r2SCAN+rVV10 gives TlBO2 in R-3 a bulk modulus K of 24 GPa. r2SCAN+rVV10 gives stibiotantalite (TaSbO4) a ΔHf of -2.5 eV atom⁻¹. Boltzmann equation in r2SCAN predicts that Co3AlO6 in I4_1/amd has an off-diagonal fraction κOD/κL at room temperature (BTE, r2SCAN) of 0.96 %, a max/min LTC anisotropy at room temperature (DFT-r2SCAN + BTE) of 1.40, a smallest eigenvalue of the κL tensor at room temperature (r2SCAN-BTE) of 48.19 W m⁻¹ K⁻¹, a mean relative phonon linewidth at room temperature (BTE, r2SCAN) of 0.26 %, an average lattice thermal conductivity at room temperature from the Boltzmann transport equation with r2SCAN of 61.09 W m⁻¹ K⁻¹ and a direction-averaged κL (r2SCAN, 300 K, 20 nm grains) of 8.3 W m⁻¹ K⁻¹. r2SCAN+rVV10 gives Ru2HfGe in Fm-3m a ΔHf of -0.7 eV atom⁻¹. r²SCAN predicts that Pt5P5HS5Cl2 in Cc has a calculated minimum direct band gap of 2.00 eV. r²SCAN gives Li13I17 in C2 a high-frequency relative permittivity of 4.27. r2SCAN+rVV10 gives Cs2PdSe16 in P-4b2 a bulk modulus K of 20 GPa. r2SCAN+rVV10 gives Al7As3S6 in Cmc2_1 an average volume per atom of 22 Å³ per atom. HSE06 gives CsZnScS3 in R3m a calculated minimum direct band gap of 3.40 eV. r²SCAN predicts that the (01-12) face of YTa2C3 in P-3m1 has a γ_surf of 1.4 J/m2. Boltzmann equation in r2SCAN predicts that magnesium tetraboride (MgB4) in Pnma has an off-diagonal fraction κOD/κL at room temperature (BTE, r2SCAN) of 3.88 %, a mean relative phonon linewidth at room temperature (BTE, r2SCAN) of 1.12 % and a mean phonon thermal conductivity at room temperature calculated with the r2SCAN functional of 14.43 W m⁻¹ K⁻¹. r²SCAN predicts that the (10-17) face of Mg2PbN in R-3m (remark: perhaps lowered by a distortion) has a γ_surf of 0.7 J/m2.